P replacing W at the (211) twin in C11b-structured WSi₂, one solute per 0.85 nm² of GB, occupying the W site that is most compressed; DFT-r2SCAN (remark: not checked against measurements); segregation energy from a substitutional site in bulk WSi2 (negative if bound): -1.19 eV
P substituting for W at the coincidence interface of tetragonal WSi2(110) with Si-terminated 3C-SiC(111), on the most open W position, 1 solute per 0.71 nm², 4:9 surface-cell ratio, 0.2° in-plane rotation, SiC under -1.7% and -2.5% strain; DFT-r2SCAN (remark: not checked against measurements; an idealized interface, with no sites tried inside the SiC); segregation energy from a substitutional site in bulk WSi2 (negative if bound): -3.38 eV
Cl replacing Si at the coincidence heterointerface of the tetragonal polymorph of WSi₂, (110) face, and the Ti-terminated (111) face of TiN, 0.71 nm² of interface per solute atom, surface cell ratio 4:9, relative rotation 0.2°, residual TiN strain 1.2% / 0.4%; RPBE (remark: not checked against measurements; an idealized interface, with no sites tried inside the TiN); segregation energy from a substitutional site in bulk WSi2 (negative if bound) (most stable site): -1.52 eV